Calculated properties

## SrAs₂O₆(112̄2) [#162]
r²SCAN+rVV10 results
ionisation energy I at the semilocal level: 7.42 eV
electron affinity Eea calculated with a semilocal XC functional: 2.99 eV

## Zn3Al2S6 [C2], (20-1) surface
r2SCAN results
ionisation energy I at the semilocal level: 6.07 eV
electron affinity Eea calculated with a semilocal XC functional: 2.85 eV